{"compound": "KSrCl₃", "space_group": "R3c, #161", "method": "r²SCAN", "clamped-ion permittivity ε_∞ computed with the r2SCAN functional": 2.38}
{"compound": "Cs₂Na₂HfTe₄", "space_group": "C222, #21", "method": "HSE", "calculated minimum direct band gap [eV]": 2.79}